DFT results

DFT (r2SCAN) gives the hafnium zirconium titanium nitride HfZr$_2$TiN$_4$ (space group P2/m) a magnitude of e²qQ/h at the Ti site of 1.25 MHz and a highest NQR transition frequency for Ti of 0.265 MHz.

DFT (r2SCAN) predicts that Zn$_8$Ga$_6$Al intermetallic (space group R-3) has a magnitude of e²qQ/h at the Al site of 4.81 MHz and a highest NQR transition frequency for Al of 1.44 MHz.

DFT (r2SCAN) predicts that the magnesium rhodium gallium phosphide Mg$_2$Rh$_5$GaP$_2$ (space group P4/mbm) has a magnitude of e²qQ/h at the Ga site of 1.59 MHz, a highest NQR transition frequency for Ga of 0.796 MHz, an EFG V$_{zz}$ (P) of -3.10 ×10²¹ V/m² and an asymmetry parameter of the electric field gradient at P of 0.32.

DFT (r2SCAN) predicts that SrNiRuGa$_2$ intermetallic (space group I-4m2) has a magnitude of e²qQ/h at the Ni site of 3.68 MHz, a highest NQR transition frequency for Ni of 1.84 MHz, an EFG V$_{zz}$ (Ru) of 5.21 ×10²¹ V/m², an asymmetry parameter of the electric field gradient at Ru of 0.00, a magnitude of e²qQ/h at the Ru site of 58.0 MHz and a highest NQR transition frequency for Ru of 17.4 MHz.

r2SCAN+rVV10 gives RbNaInI3 (space group P21/m) a magnitude of e²qQ/h at the Na site of 0.777 MHz, a highest NQR transition frequency for Na of 0.404 MHz, an EFG V$_{zz}$ (In) of -7.42 ×10²¹ V/m², an asymmetry parameter of the electric field gradient at In of 0.52, a magnitude of e²qQ/h at the In site of 139 MHz and a highest NQR transition frequency for In of 22.6 MHz.

DFT (r2SCAN) predicts that SrCa2MgF8 (space group P2/m) has a magnitude of e²qQ/h at the Ca site of 1.34 MHz, a highest NQR transition frequency for Ca of 0.284 MHz, an EFG V$_{zz}$ (Mg) of 1.58 ×10²¹ V/m², an asymmetry parameter of the electric field gradient at Mg of 0.63, a magnitude of e²qQ/h at the Mg site of 7.62 MHz and a highest NQR transition frequency for Mg of 2.14 MHz.

DFT (r2SCAN) predicts that Mg$_2$Pd$_3$Zn$_2$ intermetallic (space group Cmmm) has a magnitude of e²qQ/h at the Zn site of 8.54 MHz and a highest NQR transition frequency for Zn of 2.47 MHz.

DFT (r2SCAN) predicts that Sr$_3$ScSn$_6$ intermetallic (space group R-3c) has a magnitude of e²qQ/h at the Sc site of 1.18 MHz, a highest NQR transition frequency for Sc of 0.253 MHz, an EFG V$_{zz}$ (Sn) of 10.6 ×10²¹ V/m² and an asymmetry parameter of the electric field gradient at Sn of 0.48.

DFT (r2SCAN) gives VRbOF$_4$ (space group P2$_1$/c) a magnitude of e²qQ/h at the V site of 1.73 MHz, a highest NQR transition frequency for V of 0.335 MHz, an EFG V$_{zz}$ (O) of 0.95 ×10²¹ V/m², an asymmetry parameter of the electric field gradient at O of 0.91, a magnitude of e²qQ/h at the O site of 0.589 MHz and a highest NQR transition frequency for O of 0.158 MHz.

DFT (r2SCAN) predicts that the strontium copper silicide Sr$_2$Cu$_2$Si (space group C2/c) has a magnitude of e²qQ/h at the Cu site of 44.6 MHz, a highest NQR transition frequency for Cu of 22.4 MHz, an EFG V$_{zz}$ (Si) of -0.54 ×10²¹ V/m² and an asymmetry parameter of the electric field gradient at Si of 0.34.

DFT (r2SCAN) gives Y5Zr4Co4 (space group I4/m) a magnitude of e²qQ/h at the Co site of 32.3 MHz and a highest NQR transition frequency for Co of 6.91 MHz.

DFT (r2SCAN) gives SrCa intermetallic (space group P4/nmm) a magnitude of e²qQ/h at the Ca site of 0.204 MHz and a highest NQR transition frequency for Ca of 0.044 MHz.

DFT (r2SCAN) gives the titanium manganese germanide Ti$_2$Mn$_3$Ge (space group P6$_3$/mmc) a magnitude of e²qQ/h at the Mn site of 28.9 MHz, a highest NQR transition frequency for Mn of 8.15 MHz, an EFG V$_{zz}$ (Ge) of -6.02 ×10²¹ V/m², an asymmetry parameter of the electric field gradient at Ge of 0.53, a magnitude of e²qQ/h at the Ge site of 28.5 MHz and a highest NQR transition frequency for Ge of 4.64 MHz.

DFT (r2SCAN) predicts that CsKNa2Li12Si4O16 (space group I4/m) has a magnitude of e²qQ/h at the K site of 3.31 MHz, a highest NQR transition frequency for K of 1.66 MHz, an EFG V$_{zz}$ (Na) of -0.42 ×10²¹ V/m², an asymmetry parameter of the electric field gradient at Na of 0.00, a magnitude of e²qQ/h at the Na site of 1.05 MHz and a highest NQR transition frequency for Na of 0.523 MHz.

r2SCAN+U predicts that the scandium titanium oxide ScTiO$_3$ (space group R-3) has a magnitude of e²qQ/h at the Ti site of 41.7 MHz, a highest NQR transition frequency for Ti of 8.94 MHz, an EFG V$_{zz}$ (O) of -2.02 ×10²¹ V/m², an asymmetry parameter of the electric field gradient at O of 0.15, a magnitude of e²qQ/h at the O site of 1.25 MHz and a highest NQR transition frequency for O of 0.374 MHz.

r2SCAN+U gives the cesium sodium neptunium bromide CsNaNpBr$_6$ (space group P-31c) a magnitude of e²qQ/h at the Na site of 0.262 MHz, a highest NQR transition frequency for Na of 0.131 MHz, an EFG V$_{zz}$ (Br) of 11.6 ×10²¹ V/m², an asymmetry parameter of the electric field gradient at Br of 0.39, a magnitude of e²qQ/h at the Br site of 86.6 MHz and a highest NQR transition frequency for Br of 44.4 MHz.

r2SCAN+rVV10 predicts that CuAs$_2$Cl (space group R3m) has a magnitude of e²qQ/h at the Cl site of 3.07 MHz and a highest NQR transition frequency for Cl of 1.53 MHz.

r2SCAN+U+rVV10 predicts that Rb2InTiCl6 (space group P21/c) has a magnitude of e²qQ/h at the In site of 26.9 MHz, a highest NQR transition frequency for In of 4.37 MHz, an EFG V$_{zz}$ (Ti) of 8.50 ×10²¹ V/m², an asymmetry parameter of the electric field gradient at Ti of 0.15, a magnitude of e²qQ/h at the Ti site of 50.8 MHz and a highest NQR transition frequency for Ti of 10.9 MHz.

DFT (r2SCAN) predicts that MoNi$_{14}$Al intermetallic (space group P4/mmm) has a magnitude of e²qQ/h at the Al site of 0.483 MHz and a highest NQR transition frequency for Al of 0.145 MHz.

DFT (r2SCAN) gives Mg2ScTaN4 (space group P2/m) a magnitude of e²qQ/h at the Ta site of 1439 MHz and a highest NQR transition frequency for Ta of 307 MHz.

r2SCAN+U predicts that Ce$_2$O$_2$IBr (space group P4mm) has a magnitude of e²qQ/h at the I site of 26.4 MHz, a highest NQR transition frequency for I of 7.55 MHz, an EFG V$_{zz}$ (Br) of -7.41 ×10²¹ V/m², an asymmetry parameter of the electric field gradient at Br of 0.18, a magnitude of e²qQ/h at the Br site of 55.3 MHz and a highest NQR transition frequency for Br of 27.8 MHz.

DFT (r2SCAN) predicts that TiNbIrPt intermetallic (space group Pmmm) has a magnitude of e²qQ/h at the Nb site of 14.5 MHz and a highest NQR transition frequency for Nb of 2.32 MHz.

r2SCAN+rVV10 predicts that PmOI (space group P4/nmm) has a magnitude of e²qQ/h at the I site of 91.5 MHz and a highest NQR transition frequency for I of 27.4 MHz.

r2SCAN+rVV10 gives the nickel vanadium selenide NiVSe$_4$ (space group Cm) a magnitude of e²qQ/h at the V site of 4.14 MHz and a highest NQR transition frequency for V of 0.867 MHz.

r2SCAN+U gives double perovskite IrNiSr$_2$O$_6$ (space group P2$_1$/c) a magnitude of e²qQ/h at the Ni site of 0.716 MHz and a highest NQR transition frequency for Ni of 0.392 MHz.

DFT (r2SCAN) predicts that Ra3ZnGe2O8 (space group P-3m1) has a magnitude of e²qQ/h at the Ge site of 33.2 MHz and a highest NQR transition frequency for Ge of 5.54 MHz.

DFT (r2SCAN) gives CuLaTeS (space group P2$_1$/c) a magnitude of e²qQ/h at the Cu site of 9.23 MHz, a highest NQR transition frequency for Cu of 4.78 MHz, an EFG V$_{zz}$ (Te) of 22.8 ×10²¹ V/m², an asymmetry parameter of the electric field gradient at Te of 0.58, an EFG V$_{zz}$ (S) of 3.62 ×10²¹ V/m² and an asymmetry parameter of the electric field gradient at S of 0.51.

r2SCAN+rVV10 gives Sr2Ag4Sb3As (space group P-4m2) a magnitude of e²qQ/h at the As site of 129 MHz and a highest NQR transition frequency for As of 64.7 MHz.

DFT (r2SCAN) predicts that LaMg$_2$Pd$_2$Sn$_2$ intermetallic (space group R-3m) has a magnitude of e²qQ/h at the Mg site of 3.83 MHz, a highest NQR transition frequency for Mg of 1.15 MHz, an EFG V$_{zz}$ (Pd) of 1.63 ×10²¹ V/m², an asymmetry parameter of the electric field gradient at Pd of 0.00, a magnitude of e²qQ/h at the Pd site of 26.1 MHz and a highest NQR transition frequency for Pd of 7.83 MHz.

DFT (r2SCAN) gives Ga$_2$Ir$_2$NiFeTi$_2$ (space group P-4m2) a magnitude of e²qQ/h at the Ga site of 4.10 MHz and a highest NQR transition frequency for Ga of 2.20 MHz.

DFT (r2SCAN) gives Na3HfV2Se6 (space group C2/m) a magnitude of e²qQ/h at the V site of 5.73 MHz and a highest NQR transition frequency for V of 1.18 MHz.

DFT (r2SCAN) predicts that BrCrLaO4 (space group C2/m, no. 12) has a magnitude of e²qQ/h at the Cr site of 11.8 MHz, a highest NQR transition frequency for Cr of 6.00 MHz, an EFG V$_{zz}$ (Br) of 7.26 ×10²¹ V/m², an asymmetry parameter of the electric field gradient at Br of 0.17, a magnitude of e²qQ/h at the Br site of 54.2 MHz and a highest NQR transition frequency for Br of 27.2 MHz.